| crystal | system | theory | remark | E_vac − EF [eV] |
|---|---|---|---|---|
| NbSSe | sheet | DFT (PBEsol) | doubtful | 5.69 |
| CdCu3O4 | sheet, in the CdSn3O4 lattice | WC | doubtful | 5.36 |
| S2W | sheet, ε_biax = +1% in plane | PBEsol+SOC | - | 5.73 |
| S3Se3Sn2Ti | sheet, -1% uniaxial strain along the shortest lattice vector | WC | doubtful | 5.89 |
| Bi3P4 | sheet | DFT-LDA | - | 5.56 |
| GaSb | sheet, in the AlSb lattice | LDA+SOC | doubtful | 4.29 |
| Hf2Se6V | sheet, ε_biax = +0.5% in plane | WC | - | 5.56 |
| ReTe2 | sheet | DFT (PBEsol) | - | 3.86 |
| MoPtS4 | sheet | DFT-LDA | - | 5.67 |
| MoReS4 | sheet | DFT (r2SCAN) | - | 4.63 |
| HfSTe | sheet, on the lattice of MoSTe | PBEsol+SOC | doubtful | 5.17 |
| Re2Se2STe | sheet | DFT (PBE) | doubtful | 3.90 |
| Hf2Se3Te3Ti | sheet | DFT (PBEsol) | - | 4.95 |
| BiBrInP | sheet, in the InBiPCl lattice | DFT (PBEsol) | doubtful | 4.81 |
| ReS2Se2W | sheet | DFT (PBE) | doubtful | 4.40 |
| Br2Pd | sheet | DFT-LDA | - | 5.44 |